amorphous HfO2 with 6.7 OH groups/nm², surface O atom (bonded to 3 Hf; 3.7 Å below the adsorbate-free surface's top heavy atom) beside intact adsorbed HCHO, surface coverage 0.84 nm⁻²
functional: PBEsol ΔSCF on r2SCAN+rVV10 geometries
remark: its lab check passed, but had no case like this; one small patch, and a learned potential made the glass; at best metastable, as a reacted form is lower; a bond of the surface opens
core-level O 1s binding energy (from the vacuum level of the adsorbate-free surface, calibrated to one measured line): 534.54 eV
core-level O 1s binding-energy shift (relative to the substrate's own line): 0.03 eV

α-cristobalite SiO2(101) with 4.9 single silanols per nm², band of the symmetric C-H stretch of CH3 bonded to In (2 modes per cell) at the reacting site after the step Hf-O-H* + InMe3 → Hf-O-InMe2* + CH4 (earlier: HfCl4 binds at O-H and loses Cl as HCl, then H2O replaces the grafted group's Cl with OH, releasing HCl (three times)), 1.6 nm² cell
functional: r2SCAN+rVV10
remark: such values missed their lab check in r2SCAN+rVV10; the product may have lower forms
harmonic wavenumber (intensity-weighted mean): 3029 cm-1
anharmonic wavenumber (Morse estimate): 2901 cm-1
harmonic wavenumber with D in place of H: 2170 cm-1